Simulation summary

Task: estimate the HSE06 on r2SCAN geometries result for an O atom (bonded to 1 In and 2 Ga; 3.23 Å from the defect) at an O vacancy holding two H (charge +2; as one H on metal and a hydroxyl; the missing O was bonded to 2 In and 2 Ga; nearest metals Ga at 1.8 Å, Ga at 1.9 Å, In at 2.7 Å, In at 3.2 Å and Ga at 3.5 Å) in non-crystalline In-Ga oxide of metal composition In:Ga = 2:1 (remark: such values missed their lab check; a learned potential made the glass; includes a lasting rearrangement of the glass).
Answer: ¹⁷O QCC (C_Q) 4.45 MHz

Task: estimate the HSE06 on r2SCAN geometries result for an O atom (bonded to 2 Ga and 1 Zn at 1.85 to 1.96 Å) in amorphous In-Ga-Zn oxide (In:Ga:Zn = 1:3:6) (defect-free, quenched sample 8) (remark: such values missed their lab check; a learned potential made the glass).
Answer: ¹⁷O QCC (C_Q) 5.14 MHz

Q: What does HSE06 on r2SCAN geometries give for an O atom (bonded to 4 Zn; 3.29 Å from the defect) at interstitial H (charge +1; as a hydroxyl; nearest metals Zn at 2.4 Å, Zn at 2.5 Å, Zn at 2.5 Å, Zn at 2.6 Å and Zn at 2.6 Å) in non-crystalline In-Zn oxide of metal composition In:Zn = 1:5 (remark: such values missed their lab check; a learned potential made the glass; includes a lasting rearrangement of the glass)?
A: The ¹⁷O QCC (C_Q) is -2.41 MHz.

Q: What does HSE06 on r2SCAN geometries give for an O atom (bonded to 4 In; 3.00 Å from the defect) at an O vacancy with one H 3.7 Å away (charge -1; as H on metal; the missing O was bonded to 1 In and 2 Zn; the metals nearest to the vacant site are Zn at 1.7 Å, In at 1.8 Å, Zn at 1.8 Å, Zn at 3.0 Å and In at 3.4 Å) in amorphous In-Zn oxide (In:Zn = 2:1) (remark: such values missed their lab check; a learned potential made the glass; it may ionize in a larger cell; metals trap two of the electrons, and in HSE06 such forms are almost never as stable as charge +1)?
A: The ¹⁷O QCC (C_Q) is -2.32 MHz.